DFT results

A (10-10)-oriented surface of P5Sc4Zr [P6_3/mmc] was studied in DFT (r2SCAN), where its surface energy equals 2.02 J/m^2.